Crystal, Case, Functional, Remark, Result
uncoated rutile-phase SnO2(110), "ordered monolayer of the carboxylic acid C12H22O2 (R-COOH → RCOO* + H*, R = undec-10-enyl, H* on a surface anion)", r²SCAN+rVV10 on rev-vdW-DF2 geometries, "not checked against measurements; sensitive to the slab's thickness; a small difference, which magnifies errors", energy change per molecule added on taking the packing density from 2.33 to 3.11 per nm² (negative if energy is released) -2.5 eV
uncoated TiN(100) substrate, "ordered monolayer of the sulfonic acid C10H5F17O3S (R-SO3H → RSO3* + ½ H2, R = 1H,1H,2H,2H-perfluorodecyl)", rev-vdW-DF2, "not checked against measurements; a small difference, which magnifies errors", energy change per molecule added on taking the packing density from 2.80 to 3.20 per nm² (negative if energy is released) -3.0 eV; energy change per molecule added on taking the packing density from 3.20 to 3.74 per nm² (negative if energy is released) -3.6 eV
clean Ni(111), "ordered monolayer of the phosphonic acid C12H11O3P (R-PO(OH)2 → RPO3H* + ½ H2, R = biphenyl-4-yl)", rev-vdW-DF2, "not checked against measurements; a small difference, which magnifies errors", energy change per molecule added on taking the packing density from 3.21 to 3.85 per nm² (negative if energy is released) -2.3 eV; energy change per molecule added on taking the packing density from 3.85 to 4.81 per nm² (negative if energy is released) -1.7 eV
(0001)-oriented α-Al2O3 with a hydroxylated surface (15.3 bridging OH sites/nm²), "ordered monolayer of the silanetriol C11H24O3Si (O-H* + R-Si(OH)3 → O-Si(OH)2R* + H2O, R = undec-10-enyl)", optB88-vdW on rev-vdW-DF2 geometries, "not checked against measurements; the silanes aren't cross-linked; a small difference, which magnifies errors", energy change per molecule added on taking the packing density from 3.41 to 5.11 per nm² (negative if energy is released) -0.5 eV
uncoated AlN(10-10) substrate, "ordered monolayer of the phosphonic acid C6H7O3P (R-PO(OH)2 → RPO3H* + H*, R = phenyl, H* on a surface anion)", rev-vdW-DF2, "not checked against measurements; a small difference, which magnifies errors; at one density or more, protons moved, so the layer isn't quite the equation's product", energy change per molecule added on taking the packing density from 2.59 to 3.24 per nm² (negative if energy is released) -7.4 eV
bare Mo(110), "ordered monolayer of the amine C6H7N (R-NH2 → RNH2*, R = phenyl)", optB88-vdW on rev-vdW-DF2 geometries, "not checked against measurements; a small difference, which magnifies errors; at one density or more, a ring has leant over, and binds through its carbons", energy change per molecule added on taking the packing density from 3.58 to 4.09 per nm² (negative if energy is released) -0.6 eV
"bare CoSi2(111), ending in a Si-Co-Si trilayer", "ordered monolayer of the thiol C8H18S (R-SH → RS* + ½ H2, R = octyl)", optB88-vdW on rev-vdW-DF2 geometries, "not checked against measurements; a small difference, which magnifies errors", energy change per molecule added on taking the packing density from 3.28 to 4.10 per nm² (negative if energy is released) -1.5 eV; energy change per molecule added on taking the packing density from 4.10 to 5.47 per nm² (negative if energy is released) 0.7 eV
(001) face of bare monoclinic HfO2, "ordered monolayer of the alcohol C10H5F17O (R-OH → RO* + H*, R = 1H,1H,2H,2H-perfluorodecyl, H* on a surface anion)", rev-vdW-DF2, "not checked against measurements; the surface may rebuild to a lower form; a small difference, which magnifies errors; at one density or more, the reference surface relaxed to a lower form", energy change per molecule added on taking the packing density from 1.90 to 2.53 per nm² (negative if energy is released) -2.6 eV